DFT results

At the PBEsol level, Cd₃HgSe₄ (Amm2) shows a Hill shear modulus of 14.82 GPa, a Young's modulus E in the Hill approximation of 40.61 GPa, a Poisson's ratio (Voigt–Reuss–Hill average) of 0.370, a polycrystalline longitudinal sound velocity of 3.395 km/s, a polycrystalline shear wave velocity of 1.542 km/s and a Debye temperature Θ_D from the average sound velocity of 169.6 K.